With r²SCAN, we obtain for HfSnPtSe$_6$ [No. 149] a CBM effective mass of 0.64 m0. With LDA, we obtain for Ba$_4$Sr$_2$Te$_5$S [No. 8] (remark: doubtful) a CBM effective mass of 0.36 m0. With r²SCAN, we obtain for Mg4HgS5 [R3m] a CBM effective mass of 0.26 m0. Calculations on Rb$_2$NaInI$_4$ [No. 10] with GGA-PBEsol yield a CBM effective mass of 0.49 m0. With GAM, we obtain for BeHgMgTe3 [Imm2] a CBM effective mass of 0.10 m0. Calculations on Cs$_2$Na$_3$H$_5$ [No. 12] with GGA-PBEsol (remark: doubtful) yield a CBM effective mass of 0.52 m0. With HSE06, we obtain for Ga$_7$NAs$_6$ [No. 119] a CBM effective mass of 0.07 m0. Calculations on Ba$_2$IrH$_5$ [No. 107] with HSE06 (remark: doubtful) yield a CBM effective mass of 0.85 m0. Calculations on Ba$_2$GeSe$_4$ [No. 40] with optB88-vdW yield a CBM effective mass of 0.50 m0. Calculations on RbSnAs [No. 160] with PBEsol+D3(BJ) yield a CBM effective mass of 0.08 m0. Calculations on SrCaZn$_2$Te$_2$O$_{10}$ [No. 5] with GGA-PBEsol yield a CBM effective mass of 0.35 m0. Calculations on Al5NAs4 [R3m] with r²SCAN (remark: doubtful: the gap is so narrow that the bands may be inverted) yield a CBM effective mass of 0.14 m0.